First-principles data

(101)-oriented α-cristobalite SiO<sub>2</sub> with a single-silanol surface concentration of 4.9 × 10¹⁴ cm⁻², surface O atom (bonded to H and Si, and to Hf of the adsorbate; level with the adsorbate-free surface's top heavy atom) beside the adsorbed product of the step O-HfCl3* + HCOOH → O-HfCl2(O2CH)* + HCl (earlier: HfCl4 binds at O-H and loses Cl as HCl), coverage 0.61 per nm²; HSE06 ΔSCF on r2SCAN+rVV10 geometries (remark: its lab check passed, but had no case like this; the product may have lower forms); O 1s XPS binding energy referred to the vacuum level of the surface before adsorption and calibrated to a single measured peak 539.58 eV; O 1s BE shift from the substrate signal 1.63 eV
InGaZnO<sub>4</sub> with an amorphous structure, Zn atom (bonded to 5 O at 1.94 to 2.40 Å), defect-free, quenched sample 1; DFT-r2SCAN (remark: such values missed their lab check; a learned potential made the glass); ⁶⁷Zn quadrupole coupling constant (C_Q) -17.1 MHz; EFG asymmetry parameter η 0.36
amorphous In-Ga-O with In:Ga = 3:1, In atom (bonded to 6 O; 3.31 Å from the defect) at interstitial H (charge -1; as a hydroxyl; nearest metals In at 2.6 Å, In at 2.6 Å, In at 3.2 Å, Ga at 3.2 Å and In at 3.3 Å); LAK on r2SCAN geometries (remark: such values missed their lab check, which had only other elements; a learned potential made the glass; it may ionize in a larger cell; metals trap two of the electrons, and in HSE06 such forms are almost never as stable as charge +1); ¹¹⁵In NQCC (C_Q) 146 MHz
unsupported (100) nanosheet comprising 8 cationic layers of t-HfO<sub>2</sub> (P42/nmc), indexed on a 3.6 × 3.6 × 5.2 Å cell, in-plane lattice relaxed, with areas as cut, bare; HSE06 on r2SCAN+rVV10 geometries (remark: not checked against measurements); ΔE<sub>bulk</sub> of the parent phase relative to the m-phase (P21/c) 154.7 meV per cation
Rh(CH3C(CH2)CH3)(PF3)2 adsorbed on Al/Rh-terminated RhAl(110); RPBE//rev-vdW-DF2 (remark: the same calculation in rev-vdW-DF2 missed its lab check; a bond is so stretched that an adsorbate may be little more than its pieces; some starts fell apart, so it may be short-lived); formation energy E<sub>f</sub> with respect to solid rhodium and gaseous CH<sub>4</sub>, HF, PH<sub>3</sub> and H<sub>2</sub> 0.52 eV
RuCpEt(CO)2 adsorbed on bare W(110), coverage 0.88 per nm², intact; r2SCAN+rVV10; shortest Ru-W bond length between adsorbate and surface 2.77 Å; shortest C-W bond length between adsorbate and surface 2.05 Å; shortest O-W bond length between adsorbate and surface 2.15 Å; shortest H-W bond length between adsorbate and surface 1.92 Å; largest adsorption-induced change in Ru-C bond length 0.278 Å; largest adsorption-induced change in C-O bond length 0.212 Å
clean ruthenium (0001) surface, reaction [C5H14NSi]* + HfCpCl3 → Cl* + [C5H14NSi]Hf(C5H5)Cl2* (HfCpCl3 = trichloro(cyclopentadienyl)hafnium) at a full inhibitor layer of (dimethylamino)trimethylsilane (bound by SiMe3(NMe2) → SiC5H14N* + ½ H2; 1.9 per nm²), 1.57 nm² cell; r2SCAN+rVV10 (remark: an unconfirmed saddle); Bader charge of the reacting Ru atom at the transition state 0.04 e; Bader charge of the reacting N atom at the transition state -1.45 e; Bader charge of the reacting Hf atom at the transition state 2.31 e; Bader charge of the reacting Cl atom at the transition state -0.65 e
H-terminated Si(100)-(2×1) (one H per dimer atom), band of the symmetric C-H stretch of CH3 bonded to C (3 modes per cell) at the reacting site after the step Si-H* + Hf(NEtMe)4 → Si-Hf(NEtMe)3* + HNEtMe, 1.2 nm² cell; rev-vdW-DF2 (remark: the product may have lower forms); bond length averaged over the stretching bonds 1.102 Å
gas-phase ion-pair formation e⁻ + CoCp(CNMe) → Co(CNMe)⁺ + Cp⁻ + e⁻, CNMe: methyl isocyanide; ωB97M-V//ωB97X-D3(BJ) (remark: not checked against measurements); minimum energy thermochemically required for the reaction at 0 K 7.51 eV
gas-phase ion-pair formation e⁻ + MeCHO → HCO⁺ + CH3⁻ + e⁻, parent molecule: acetaldehyde; r2SCAN-D4//ωB97X-D3(BJ) (remark: not checked against measurements); minimum energy thermochemically required for the reaction at 0 K 11.90 eV
wurtzite Zn0.67Mg0.33O with Al on 12.5% of the cation sites and compensating vacancies on 6.25% of the cation sites, stress-free, one quasi-random Zn23Mg16Al6O48 cell, single domain; DFT (LDA) (remark: not checked against measurements); e33 piezoelectric coefficient 1.65 C/m2; e31 piezoelectric coefficient -0.63 C/m2; e15 piezoelectric coefficient -0.45 C/m2; e31,f -1.63 C/m2
(110) MgF<sub>2</sub>, vacancy left by removing a top Mg atom (originally bonded to 5 F) and 2 F, 1.58 nm² cell; RPBE//r2SCAN+rVV10 (remark: not checked against measurements); change in energy once the other metal atoms can change sites -0.99 eV
extra H atom at an interstitial site near the amorphous HfO<sub>2</sub>/amorphous Al<sub>2</sub>O<sub>3</sub> interface, 4.5 Å into the amorphous HfO2 from interface 2, bonded to 1 O at charge +1, bonded to 2 Hf at charge -1; DFT-HSE06 (remark: one site in one model; a metastable level; the H stays a proton, with its electrons on the stack's own atoms; not converged with the cell's size; this method missed its lab check); ε(0/-1) − E<sub>VBM</sub>, a-HfO<sub>2</sub> 2.10 eV; trap depth below the conduction band of amorphous HfO<sub>2</sub>, 0/-1 transition 3.46 eV; ε(0/-1) − E<sub>VBM</sub>, a-Al<sub>2</sub>O<sub>3</sub> 1.84 eV; trap depth below the conduction band of amorphous Al<sub>2</sub>O<sub>3</sub>, 0/-1 transition 3.60 eV
oxygen vacancy in amorphous In–Ga–Zn–O (In:Ga:Zn = 1:1:4), Fermi level at the conduction band minimum, against ½O2; HISS (remark: a learned potential made the glass; not checked against measurements); standard deviation among samples of the formation energy at the energetically most favorable site, charge +2 0.22 eV; standard deviation among samples of the formation energy at the energetically most favorable site, charge 0 0.21 eV
gas-phase reaction NbBr5 + NH3 → NbBr4(NH2) + HBr; ωB97M-V//PBE0-D3(BJ) (remark: not checked against measurements; the barrier from the reactants' complex may be much higher); ΔH‡ (298 K), one step, relative to separated reactants 35.2 kJ/mol; activation Gibbs energy ΔG‡ at 298 K and 1 bar for a single step, with separated reactants as the zero of energy 79 kJ/mol; activation Gibbs energy ΔG‡ at 500 K and 1 bar for a single step, with separated reactants as the zero of energy 110 kJ/mol; activation Gibbs energy ΔG‡ at 700 K and 1 bar for a single step, with separated reactants as the zero of energy 141 kJ/mol
AlH(N(CH<sub>3</sub>)<sub>2</sub>)* → AlH* + N(CH<sub>3</sub>)<sub>2</sub>* on the Al-terminated Al<sub>3</sub>Ta(110) surface; harmonic transition-state theory on rev-vdW-DF2 (remark: this method missed its lab check on barriers); log10 of the rate constant of the forward reaction in s⁻¹ at 200 °C 2.7; log10 of the rate constant of the forward reaction in s⁻¹ at 300 °C 4.5; log10 of the rate constant of the forward reaction in s⁻¹ at 400 °C 5.7; log10 of the backward rate constant in site⁻¹ s⁻¹ at 300 °C and unit coverages 8.9
isolated system of one neutral bromine atom and one neutral tellurium atom, lowest electronic state found; scalar-relativistic r2SCAN; highest occupied molecular orbital (HOMO) energy at r = 2.2 Å -5.09 eV; highest occupied molecular orbital (HOMO) energy at r = 2.4 Å -5.42 eV
amorphous Si<sub>3</sub>N<sub>4</sub> surface with 4.3 NH<sub>2</sub> nm⁻² and 4.3 NH nm⁻², reaction N-H* + AlH3(NMe3) → N-AlH2(NMe3)* + H2 (AlH3(NMe3) = trihydrido(trimethylamine)aluminium), 1.16 nm² cell; optB88-vdW//r2SCAN+rVV10 (remark: not checked against measurements; its edge-sharing tetrahedra may be unusually reactive; one patch of a glass that a learned potential made; the slab has a lower form); ΔE<sub>rxn</sub> (separated reactants → adsorbed products) -1.24 eV; net reaction energy with reactants and products at infinite separation -1.10 eV; ΔE<sub>rxn</sub> (separated reactants → separated products, surface annealed) -1.32 eV; by-product desorption energy 0.14 eV
cyclo[C(CH<sub>2</sub>CH<sub>3</sub>)(O)CHCHCHCH]_ad + O_ad → cyclo[C(CH<sub>2</sub>CH<sub>3</sub>)(O)CHCCHCH]_ad + OH_ad on the (211) surface of Ir; rev-vdW-DF2 (remark: not checked against measurements); surface reaction energy ΔE, each adsorbate in its own cell 0.69 eV
(B, Y)-codoped AlN in the rocksalt structure (12.5% and 12.5% of cation sites, respectively), stress-free, one quasi-random Al36B6Y6N48 cell; DFT (LDA) (remark: the same calculation in r2SCAN+rVV10 missed its lab check); energy relative to the wurtzite phase 231.0 meV per formula unit
hexagonal MoSi<sub>2</sub>(10-11) surface reaction MoCl<sub>4</sub>(ad) + H(ad) → MoCl<sub>3</sub>(ad) + HCl(ad) (Si termination); rev-vdW-DF2 (remark: this method missed its lab check; the surface itself rearranges; the saddle is only one stage's, and another may be higher; DFT didn't follow the whole path); activation energy relative to the separately adsorbed reactants 1.12 eV
SiBr<sub>2</sub>N(CH<sub>3</sub>)<sub>2</sub> adsorbed on Si-terminated TiSi<sub>2</sub>(111) (Strukturbericht C54); r2SCAN+rVV10//rev-vdW-DF2 (remark: the same calculation in rev-vdW-DF2 missed its lab check); formation energy referenced to gas-phase CH<sub>4</sub>, NH<sub>3</sub>, SiH<sub>4</sub>, HBr and H<sub>2</sub> -1.41 eV
gaseous Ta(NMe2), name: (dimethylamido)tantalum; CCSD(T)//ωB97X-D3(BJ) (remark: not checked against measurements; a ground state's spin is unsure); adiabatic ionization potential 6.64 eV
wurtzite Al0.75Sc0.25N with Si on 6.25% of the cation sites and compensating vacancies on 2.08% of the cation sites, (0001) film at -2% biaxial strain, one quasi-random Al32Sc12Si3N48 cell, single domain; DFT (LDA) (remark: the same calculation in r2SCAN+rVV10 missed its lab check); d<sub>33</sub>,f along the film normal 6.80 pm/V